Within ωB97M-V//ωB97X-D3(BJ), dissociative electron capture by SiCl3(OSiH3) in the gas phase giving SiCl3 + SiH3O⁻ (remark: not checked against measurements) is found to have a thermochemical threshold at 0 K of 2.63 eV.